{"compound": "AsBaCu", "space_group": "P6_3/mmc, #194", "system": "neutral F interstitial defect, calculated in a cell of 24 atoms", "method": "DFT-LDA", "density of states N(E) averaged over approximately E_F ± 0.4 eV [states/eV per atom]": 0.213}
{"compound": "CNbSnTi", "space_group": "P-6m2, #187", "method": "DFT-LDA", "density of states N(E) averaged over approximately E_F ± 0.4 eV [states/eV per atom]": 0.545}
{"compound": "Na5HCl4", "space_group": "R-3m", "method": "PBEsol+D3", "calculated E_g [eV]": 3.7}
{"compound": "Nb10Si7", "space_group": "P-31m, #162", "system": "Si-site As (6-fold site), 1-in-14 replacement", "method": "mBEEF", "remark": "doubtful: it includes the strain energy of another functional's geometry", "substitutional energy [eV]": -0.3}
{"compound": "ordered Cs0.5Rb0.5ZnP (11-20)", "space_group": "P-3m1, #164", "system": "4.1 Å thin film", "method": "DFT (PBEsol)", "surface energy [J/m²]": 0.4}
{"compound": "Sc4In2AlN7", "space_group": "Imm2", "system": "neutral In-on-Sc antisite (site 4 of 4), 28-atom cell", "method": "optB88-vdW", "calculated widest DOS gap near the Fermi level E_F [eV]": 1.484, "calculated occupied-unoccupied gap [eV]": 1.484}
{"compound": "Ir4Ni", "space_group": "R-3m", "system": "Cu substituting for Ni, 1 in 7", "method": "DFT (PBEsol)", "substitutional energy [eV]": 0.1}
{"compound": "NbAu2", "space_group": "P6/mmm", "method": "v2-sregTM", "density of states N(E) averaged over approximately E_F ± 0.4 eV [states/eV per atom]": 0.375}
{"compound": "TaIr", "space_group": "Pmma", "system": "Sc substituting for Ta (site 2 of 2), 1 in 12", "method": "r2SCAN meta-GGA", "density of states N(E) averaged over approximately E_F ± 0.4 eV [states/eV per atom]": 0.716}
{"compound": "TeTi2", "space_group": "I4/mmm, #139", "method": "r²SCAN+SOC", "calculated E_g [eV]": 0.0}
{"compound": "Cl6SrTh (10-10)", "space_group": "R-3, #148", "system": "5.9 Å thin film", "method": "DFT (PBEsol)", "average distance from each atom to its closest neighbor [Å]": 2.691, "geometric slab thickness excluding atomic radii [Å]": 4.329, "minimum nearest-neighbour distance [Å]": 2.641}
{"compound": "RbFeSe2", "space_group": "C2/c", "system": "As substituting for Se, 1 in 16", "method": "SCAN+rVV10", "remark": "doubtful: it includes the strain energy of another functional's geometry", "substitutional energy [eV]": 1.9}